the reaction Ta(CH3C(CH2)CH3)Br4* → TaBr4* + CH3C(CH2)CH3* on Al-terminated Al3Ta(110) by optB88-vdW//rev-vdW-DF2 (remark: this method puts whole depositions too far uphill) => reaction energy for separately adsorbed reactants and products -0.95 eV
H-terminated Si(111) with one H per top-layer Si atom, etch step (*Si)3SiH + Br2(g) → (*Si)2SiHBr + *SiBr (Br2 breaking the Si-Si back bond), 1.15 nm² surface cell by HSE06-D3(BJ)//r2SCAN+rVV10 with a ωB97M-V cluster correction (remark: not checked against measurements; a ligand bridges two atoms, which the equation doesn't show; other bonds change too) => reaction energy relative to the separated reactants 0.08 eV
reaction MoH2(EtCp)2* + H* → MoH2(EtCp)* + EtCpH* on Mo(110), EtCpH: 1-ethylcyclopentadiene by optB88-vdW//rev-vdW-DF2 (remark: this method puts whole depositions too far uphill) => reaction energy for separately adsorbed reactants and products 0.20 eV
dissociation of adsorbed H2 into 2 adsorbed H atoms on Rh(211) by optB88-vdW//rev-vdW-DF2 (remark: not checked against measurements) => reaction energy for separately adsorbed reactants and products -0.52 eV